Ge (germanium), substitutional Sn impurity (Sn_Ge), neutral, defect concentration 1 × 10²⁰ cm⁻³; r2SCAN + T-matrix and Boltzmann transport (remark: this method missed its lab check); lattice thermal conductivity at 300 K with defect scattering from the mass difference only 53.2 W m-1 K-1; phonon thermal conductivity at 300 K with defect-induced force-constant changes but no mass difference 56.4 W m-1 K-1
bare monoclinic HfO2(-111), C atom (bonded to H and 2 C; one of 3 alike) of intact adsorbed pyridine, coverage 0.76 per nm²; HSE06 ΔSCF on r2SCAN+rVV10 geometries (remark: not checked against measurements); core-level C 1s binding-energy shift (relative to C bonded to H and 2 C in gaseous pyridine, 1.39 and 1.39 Å from its heavy neighbours) 0.23 eV